DFT results

Formula; Symmetry; Theory; Remark; Electron effective mass [m_e]
cubic zinc hexafluorostannate; Fm-3m; r²SCAN; -; 0.46
monoclinic Li2SnMg2Te4; C2/m; r²SCAN; doubtful; 0.60
hexagonal RbBaAs; P63/mmc; r²SCAN; -; 0.33
orthorhombic PNSe; I212121; LDA; -; 0.73
hexagonal Mg2SrBr6; P-62m; r²SCAN; -; 0.30
triclinic Lu3AuO6; P-1; HSE12; -; 1.73
Cs2LiSb; F-43m; vdW-DF-cx; -; 0.16
rhombohedral Pb4HgS3Se2; R3m; PBEsol; doubtful; 0.14
rhombohedral MgHfSe3; R-3; PBEsol+SOC; -; 0.79
Na2YAsO4; P2/m; r2SCAN+D3(BJ); -; 0.48
tetragonal LiCd2InTe4; I-42m; PBEsol; -; 0.12
tetragonal lithium zinc phosphate; I-4; r²SCAN; -; 0.53
hexagonal La2ScAlO6; P-6m2; TASK; -; 0.59
rhombohedral Al2B4N5As; R3; LDA; -; 1.23
rhombohedral Na2SiSeO6; R3; r²SCAN; -; 0.67
trigonal BaSbAsO6; P312; OFR2; -; 0.43